crystal & space group & method & bulk modulus [GPa] \\
\hline
Ti$_2$Ni$_2$Sn & No. 127 & r2SCAN & 157 \\
Fe$_2$Rh$_9$Ir & No. 123 & r2SCAN & 261 \\
Zr2Mn3Ir & R-3m & r2SCAN & 128 \\
Pt$_5$CuP & No. 123 & r2SCAN & 235 \\
SrNi$_2$F$_6$ & No. 162 & r2SCAN+U & 79 \\
TaPd$_7$ & No. 139 & r2SCAN & 198 \\
La3Ir2 & R-3 & r2SCAN & 68 \\
La$_4$GeAsSe$_2$ & No. 10 & r2SCAN+rVV10 & 69 \\
CaFe$_3$Al$_9$ & No. 12 & r2SCAN & 102 \\
Mg$_5$In$_2$Sn & No. 71 & r2SCAN & 48 \\
ErNiIn & No. 189 & r2SCAN & 98 \\
Ca$_3$Ni$_4$Zn$_4$ & No. 217 & r2SCAN & 78 \\
Pd$_{13}$Si$_2$ & No. 2 & r2SCAN & 162 \\
VW$_6$Mo & No. 123 & r2SCAN & 300 \\
Au2SnF8 & P-1 & r2SCAN+rVV10 & 35 \\
Y$_4$Pd$_{12}$Zn & No. 229 & r2SCAN & 137 \\
Ca$_3$Pt$_2$Zn$_2$P$_4$ & No. 164 & r2SCAN & 90 \\
NiAuSe4 & P2/m & r2SCAN & 42 \\
Fe$_3$Cu & No. 65 & r2SCAN & 171 \\
Sc$_3$Si$_5$ & No. 189 & r2SCAN & 102 \\
ScWMn$_4$ & No. 216 & r2SCAN & 93 \\
CaYPt4Sn2 & P-6m2 & r2SCAN & 114 \\
NiRhPtAl & No. 119 & r2SCAN & 217 \\
LaRu$_2$Si$_2$ & No. 139 & r2SCAN & 126 \\
C14H16 & P-1 & r2SCAN+rVV10 & 11 \\
C$_{10}$H$_8$Br$_2$CdCl$_2$N$_2$ & No. 14 & r2SCAN+rVV10 & 16 \\
double perovskite LiSm$_2$IrO$_6$ & - & r2SCAN & 132 \\
Y6Sb2AsSe3 & C2/m & r2SCAN+rVV10 & 76 \\
PrOs$_2$Si$_2$ & No. 139 & r2SCAN & 151 \\
BaSr2Pt7B2 & R-3m & r2SCAN & 134 \\
HfTi3As4 & P3m1 & r2SCAN & 128 \\
Cu6ZnAl & P-6m2 & r2SCAN & 151 \\